First-principles data

* CuAs2O6 (C2/m): DFT-HSE06 net magnetization 0.00 μB per atom
* Sr7Cu8MgO16 (C2/m): HSEsol net magnetization 0.00 μB per atom